Computed values

Compound  Symmetry  System  Theory  Result
WC  P-6m2  Cr migration by the interstitial mechanism  r2SCAN  Bader charge of Cr (at the transition state) 0.43 e; magnetic moment of Cr (at the transition state) 0.79 μB; relaxation volume (at the transition state) 14.0 Å³; shortest Cr-C distance (at the transition state) 2.04 Å; shortest Cr-W distance (at the transition state) 2.18 Å
Mo2C (dimolybdenum carbide)  Pbcn  vacancy-mediated Cr diffusion, on the Mo site, paired with a V_Mo, axes a < c < b  r2SCAN  Bader charge of Cr (at the transition state) 0.95 e; magnetic moment of Cr (at the transition state) 2.24 μB; relaxation volume (at the transition state) -4.4 Å³; shortest Cr-C distance (at the transition state) 2.03 Å